DFT results

CrNi5Pd2 (#139) was studied in DFT (r2SCAN), where its volume-specific absorption cross-section σ_abs/V of a small sphere in H₂O (400–700 nm) equals 13 μm²/μm³ and its volume-specific absorption cross-section σ_abs/V of a small sphere in H₂O (700–1350 nm) equals 2.8 μm²/μm³.
Within DFT (r2SCAN), Nb3WMn4 (Pmmm) is found to have a volume-specific absorption cross-section σ_abs/V of a small sphere in H₂O (400–700 nm) of 7.2 μm²/μm³ and a volume-specific absorption cross-section σ_abs/V of a small sphere in H₂O (700–1350 nm) of 2.5 μm²/μm³.
Within DFT (r2SCAN), YNiGe2 (#63) is found to have a volume-specific absorption cross-section σ_abs/V of a small sphere in H₂O (400–700 nm) of 16 μm²/μm³ and a volume-specific absorption cross-section σ_abs/V of a small sphere in H₂O (700–1350 nm) of 6.8 μm²/μm³.
Within DFT (r2SCAN), NiRh5Se8 (#216) is found to have a volume-specific absorption cross-section σ_abs/V of a small sphere in H₂O (400–700 nm) of 16 μm²/μm³ and a volume-specific absorption cross-section σ_abs/V of a small sphere in H₂O (700–1350 nm) of 6.8 μm²/μm³.
TiMoSn4 (I4/mcm) was studied in DFT (r2SCAN), where its volume-specific absorption cross-section σ_abs/V of a small sphere in H₂O (400–700 nm) equals 10 μm²/μm³ and its volume-specific absorption cross-section σ_abs/V of a small sphere in H₂O (700–1350 nm) equals 4.4 μm²/μm³.
Within DFT (r2SCAN), CaLaRh2As2 (#44) is found to have a volume-specific absorption cross-section σ_abs/V of a small sphere in H₂O (400–700 nm) of 22 μm²/μm³ and a volume-specific absorption cross-section σ_abs/V of a small sphere in H₂O (700–1350 nm) of 6.5 μm²/μm³.
TmCo2Ge2 (#139) was studied in DFT (r2SCAN), where its volume-specific absorption cross-section σ_abs/V of a small sphere in H₂O (400–700 nm) equals 17 μm²/μm³ and its volume-specific absorption cross-section σ_abs/V of a small sphere in H₂O (700–1350 nm) equals 6.3 μm²/μm³.
Rh2TaIn (P4/mmm) was studied in DFT (r2SCAN), where its volume-specific absorption cross-section σ_abs/V of a small sphere in H₂O (400–700 nm) equals 14 μm²/μm³ and its volume-specific absorption cross-section σ_abs/V of a small sphere in H₂O (700–1350 nm) equals 4.6 μm²/μm³.
TiPt4Al3 (#51) was studied in DFT (r2SCAN), where its volume-specific absorption cross-section σ_abs/V of a small sphere in H₂O (400–700 nm) equals 14 μm²/μm³ and its volume-specific absorption cross-section σ_abs/V of a small sphere in H₂O (700–1350 nm) equals 4.7 μm²/μm³.
MgRhSn (#129) was studied in DFT (r2SCAN), where its volume-specific absorption cross-section σ_abs/V of a small sphere in H₂O (400–700 nm) equals 22 μm²/μm³ and its volume-specific absorption cross-section σ_abs/V of a small sphere in H₂O (700–1350 nm) equals 6.6 μm²/μm³.
Within r2SCAN+rVV10, germanium monosulfide (GeS) (#51) is found to have a volume-specific absorption cross-section σ_abs/V of a small sphere in H₂O (400–700 nm) of 6.4 μm²/μm³ and a volume-specific absorption cross-section σ_abs/V of a small sphere in H₂O (700–1350 nm) of 4.3 μm²/μm³.
Within DFT (r2SCAN), Mg6Ag5Zn (#10) is found to have a volume-specific absorption cross-section σ_abs/V of a small sphere in H₂O (400–700 nm) of 8.8 μm²/μm³ and a volume-specific absorption cross-section σ_abs/V of a small sphere in H₂O (700–1350 nm) of 3.2 μm²/μm³.
Within DFT (r2SCAN), PdInGa2 (Cmcm) is found to have a volume-specific absorption cross-section σ_abs/V of a small sphere in H₂O (400–700 nm) of 9.2 μm²/μm³ and a volume-specific absorption cross-section σ_abs/V of a small sphere in H₂O (700–1350 nm) of 2.8 μm²/μm³.
Zr2Co2Al (P4/mbm) was studied in DFT (r2SCAN), where its volume-specific absorption cross-section σ_abs/V of a small sphere in H₂O (400–700 nm) equals 12 μm²/μm³ and its volume-specific absorption cross-section σ_abs/V of a small sphere in H₂O (700–1350 nm) equals 4.3 μm²/μm³.
Within DFT (r2SCAN), Ta3VB8 (#191) is found to have a volume-specific absorption cross-section σ_abs/V of a small sphere in H₂O (400–700 nm) of 20 μm²/μm³ and a volume-specific absorption cross-section σ_abs/V of a small sphere in H₂O (700–1350 nm) of 2.7 μm²/μm³.
Within DFT (r2SCAN), NbMnPd2 (#123) is found to have a volume-specific absorption cross-section σ_abs/V of a small sphere in H₂O (400–700 nm) of 9.3 μm²/μm³ and a volume-specific absorption cross-section σ_abs/V of a small sphere in H₂O (700–1350 nm) of 3.9 μm²/μm³.
Sr2AgGe3 (#69) was studied in DFT (r2SCAN), where its volume-specific absorption cross-section σ_abs/V of a small sphere in H₂O (400–700 nm) equals 12 μm²/μm³ and its volume-specific absorption cross-section σ_abs/V of a small sphere in H₂O (700–1350 nm) equals 5.6 μm²/μm³.
ordered ZnGa2.25Al2.75 (#65) was studied in DFT (r2SCAN), where its volume-specific absorption cross-section σ_abs/V of a small sphere in H₂O (400–700 nm) equals 2.9 μm²/μm³ and its volume-specific absorption cross-section σ_abs/V of a small sphere in H₂O (700–1350 nm) equals 0.84 μm²/μm³.
Within DFT (r2SCAN), YZrW4 (F-43m) is found to have a volume-specific absorption cross-section σ_abs/V of a small sphere in H₂O (400–700 nm) of 10 μm²/μm³ and a volume-specific absorption cross-section σ_abs/V of a small sphere in H₂O (700–1350 nm) of 4.3 μm²/μm³.
Within DFT (r2SCAN), MgCu3 (#139) is found to have a volume-specific absorption cross-section σ_abs/V of a small sphere in H₂O (400–700 nm) of 28 μm²/μm³ and a volume-specific absorption cross-section σ_abs/V of a small sphere in H₂O (700–1350 nm) of 1.0 μm²/μm³.
Within DFT (r2SCAN), SrCu4Si2 (#140) is found to have a volume-specific absorption cross-section σ_abs/V of a small sphere in H₂O (400–700 nm) of 15 μm²/μm³ and a volume-specific absorption cross-section σ_abs/V of a small sphere in H₂O (700–1350 nm) of 10 μm²/μm³.
LaMg4Pt (Pmma) was studied in DFT (r2SCAN), where its volume-specific absorption cross-section σ_abs/V of a small sphere in H₂O (400–700 nm) equals 24 μm²/μm³ and its volume-specific absorption cross-section σ_abs/V of a small sphere in H₂O (700–1350 nm) equals 4.7 μm²/μm³.
Within DFT (r2SCAN), ordered Sr0.5Ca0.5IrSi (#99) is found to have a volume-specific absorption cross-section σ_abs/V of a small sphere in H₂O (400–700 nm) of 22 μm²/μm³ and a volume-specific absorption cross-section σ_abs/V of a small sphere in H₂O (700–1350 nm) of 8.1 μm²/μm³.
Within DFT (r2SCAN), Hf2NbVGe2 (Immm) is found to have a volume-specific absorption cross-section σ_abs/V of a small sphere in H₂O (400–700 nm) of 14 μm²/μm³ and a volume-specific absorption cross-section σ_abs/V of a small sphere in H₂O (700–1350 nm) of 4.7 μm²/μm³.
Within DFT (r2SCAN), CaAu8Al2 (#12) is found to have a volume-specific absorption cross-section σ_abs/V of a small sphere in H₂O (400–700 nm) of 18 μm²/μm³ and a volume-specific absorption cross-section σ_abs/V of a small sphere in H₂O (700–1350 nm) of 3.6 μm²/μm³.
Within DFT (r2SCAN), D022 HfGa3 (#139) is found to have a volume-specific absorption cross-section σ_abs/V of a small sphere in H₂O (400–700 nm) of 6.5 μm²/μm³ and a volume-specific absorption cross-section σ_abs/V of a small sphere in H₂O (700–1350 nm) of 5.1 μm²/μm³.
La4P2Te (#166) was studied in r2SCAN+rVV10, where its volume-specific absorption cross-section σ_abs/V of a small sphere in H₂O (400–700 nm) equals 11 μm²/μm³ and its volume-specific absorption cross-section σ_abs/V of a small sphere in H₂O (700–1350 nm) equals 11 μm²/μm³.
Within DFT (r2SCAN), La3AlC (#221) is found to have a volume-specific absorption cross-section σ_abs/V of a small sphere in H₂O (400–700 nm) of 21 μm²/μm³ and a volume-specific absorption cross-section σ_abs/V of a small sphere in H₂O (700–1350 nm) of 5.3 μm²/μm³.
Within DFT (r2SCAN), ScMg2 (Cmcm) is found to have a volume-specific absorption cross-section σ_abs/V of a small sphere in H₂O (400–700 nm) of 19 μm²/μm³ and a volume-specific absorption cross-section σ_abs/V of a small sphere in H₂O (700–1350 nm) of 5.6 μm²/μm³.
Cs2Au3H6 (C2/m) was studied in DFT (r2SCAN), where its volume-specific absorption cross-section σ_abs/V of a small sphere in H₂O (400–700 nm) equals 7.0 μm²/μm³ and its volume-specific absorption cross-section σ_abs/V of a small sphere in H₂O (700–1350 nm) equals 9.9 μm²/μm³.
ScGa5 (Cmmm) was studied in DFT (r2SCAN), where its volume-specific absorption cross-section σ_abs/V of a small sphere in H₂O (400–700 nm) equals 7.0 μm²/μm³ and its volume-specific absorption cross-section σ_abs/V of a small sphere in H₂O (700–1350 nm) equals 2.1 μm²/μm³.
Within DFT (r2SCAN), W2AlSi3 (#99) is found to have a volume-specific absorption cross-section σ_abs/V of a small sphere in H₂O (400–700 nm) of 5.8 μm²/μm³ and a volume-specific absorption cross-section σ_abs/V of a small sphere in H₂O (700–1350 nm) of 6.0 μm²/μm³.